Calculations on intermetallic Mg3Zr2 in R-3m (+3% isotropic strain within the (0001) plane) with DFT-r2SCAN yield a calculated energy gap of 0.0 eV.
Calculations on Ga2PSb in Pmc21 (on the lattice of Al2PSb) with r2SCAN0 yield a calculated energy gap of 1.7 eV.
Calculations on As2Ba3P in P-62m with DFT-HSE06 yield a calculated energy gap of 1.0 eV.
With SCAN0, we obtain for lutetium copper selenide (LuCuSe2) in C2/m a calculated energy gap of 2.9 eV.
Calculations on lithium tantalum selenide (LiTaSe2) in P-6m2 with GW (G0W0 from HSE06) yield a calculated energy gap of 1.0 eV.
Calculations on intermetallic ZrCuGa2 in P4/mmm (at 1.5 GPa) with DFT-HSE06 yield a calculated energy gap of 0.0 eV.
Calculations on SnSi3 in Pmmn with B1WC yield a calculated energy gap of 0.9 eV.
Calculations on RhCu2Ga in P4/mmm with PBEsol+DMFT yield a calculated energy gap of 0.0 eV.
With DFT-HSE06, we obtain for SrMgAu2Ge2 in P-3m1 a calculated energy gap of 0.0 eV.
Calculations on Ge2SiSn in R3m (at 2 GPa) with DFT-HSE06 yield a calculated energy gap of 0.4 eV.
With DFT-HSE06, we obtain for Al2NP in P-4m2 ([100] axis strained uniaxially by -2.4%) a calculated energy gap of 0.0 eV.
Calculations on Heusler GaNi2Ti with HSEsol yield a calculated energy gap of 0.0 eV.
With HSEsol, we obtain for Ti3Fe2Zn in P4/mmm (at 5 GPa) a calculated energy gap of 0.0 eV.
With DFT-r2SCAN, we obtain for hafnium zirconium sulfide (Hf2ZrS6) in Cm ([100] axis strained uniaxially by -1%) a calculated energy gap of 1.3 eV.
With DFT-HSE06, we obtain for Ta2NbMo3 in R-3m (on the lattice of Hf2NbMo3) a calculated energy gap of 0.0 eV.
With DFT-HSE06, we obtain for cotunnite (lead chloride) a calculated energy gap of 4.8 eV. When PbCl2 (Pnma) is measured, the band gap is 4.86 eV (orthorhombic, 5 K, from n=1 and n=2 excitons, assumed hydrogenic, exciton series).
Calculations on hafnium indium nitride (Hf3InN) in Pmmm with DFT-HSE06 yield a calculated energy gap of 0.0 eV.
With DD-PBE0, we obtain for calcium beryllium phosphide (CaBe5P4) in P-3m1 a calculated energy gap of 1.0 eV.
With optB86b-vdW, we obtain for intermetallic VPtNi in P-6m2 a calculated energy gap of 0.0 eV.
Calculations on magnesium thallium chloride (MgTlCl3) in Pm-3m with DFT-HSE06 yield a calculated energy gap of 5.4 eV.
With DFT-HSE06, we obtain for intermetallic Cr2Ir in Cmcm (strained +3.38% in shear between [100] and [010]) a calculated energy gap of 0.0 eV.
With DFT-HSE06, we obtain for chromium disilicide in P4/mmm (remark: not the ground state) a calculated energy gap of 0.0 eV. In experiments on CrSi2 (hexagonal), the band gap is 0.35 eV (indirect, optical measurements).
With DFT-PBEsol, we obtain for magnesium mercury selenide (MgHg2Se3) in Cmc2_1 a calculated energy gap of 0.2 eV.
With WC, we obtain for intermetallic TiRuAl2 in F-43m a calculated energy gap of 0.5 eV.
Calculations on CaF6Te in C2/m with DFT-PBEsol yield a calculated energy gap of 4.4 eV.
Calculations on titanium oxide (Ti4O) in Pm-3m (keeping the Zr4O lattice) with DFT (LDA) yield a calculated energy gap of 0.0 eV.
With DFT-HSE06, we obtain for CaPbTe2 in Cmmm a calculated energy gap of 1.4 eV.
Calculations on pyrite-type N2Si ([110] axis strained uniaxially by +0.5%) with DD-RSH-CAM yield a calculated energy gap of 7.5 eV.
With HSE06+D3, we obtain for SiH3Br in Cmc21 (at 1 GPa) a calculated energy gap of 6.0 eV.
Calculations on Cs2N2Te in R-3m with DFT-HSE06 yield a calculated energy gap of 2.3 eV.
Calculations on scandium copper selenide (ScCuSe2) in P-42_1m with GW (G0W0 from r2SCAN) yield a calculated energy gap of 1.6 eV.
Calculations on Al2BiP in I-42d ([001] axis strained uniaxially by -1.5%) with HLE17 yield a calculated energy gap of 1.3 eV.